crystal & space group & case & functional & result \\
\hline
tetragonal In1 Rh3 & I4/mmm & - & r²SCAN & volume 15.1 Å³ per atom \\
tetragonal Mg1 Te2 Zn1 & P$\bar{4}$m2 & -2.4% uniaxial strain along [001] & r²SCAN & mean transverse strain 0.913 % \\